Formula; Space group; Functional; Remark; Formation energy [eV per atom]; experimental value
Ag2Cu2Al; Immm, orthorhombic; r2SCAN; -; 0.04; -
RbCsGeF6; P3m1, trigonal; r2SCAN; doubtful: it includes the strain energy of another functional's geometry; -2.98; -
ZrRuPtSi2; I-4m2, tetragonal; PBE; -; -0.86; -
Ti8NiCu3; P4/mmm; PBE; -; -0.16; -
Sr2Ag2CTe; P-6m2, hexagonal; PET-OMat-S (machine-learned potential); -; 0.03; -
MnIrB2P2; P1, triclinic; optB88-vdW; doubtful: it includes the strain energy of another functional's geometry; -0.04; -
PbSe; Cmcm, orthorhombic; LDA; doubtful: it includes the strain energy of another functional's geometry; -0.46; PbSe (clausthalite, Fm-3m): formation enthalpy -103.2 kJ/mol (298 K)
Mg2ZnO3; Immm; PBEsol; -; -2.43; -